We ran PBEsol on NiCuRu₂ (P4mm, No. 99) (remark: without LO-TO splitting) and found that its highest optical phonon frequency at Γ is 260 cm-1.
We ran PBEsol on Cu₅Sb (C2/m, No. 12) (remark: without LO-TO splitting) and found that its highest optical phonon frequency at Γ is 228 cm-1.
When Al₅Pt₄Cu (P4/m, No. 83) is calculated with r2SCAN, the formation enthalpy is -0.86 eV/atom.
We ran PET-OMat-S (machine-learned potential) on Hg2TiSe2S2 (Fmm2) and found that its formation enthalpy is -0.50 eV/atom.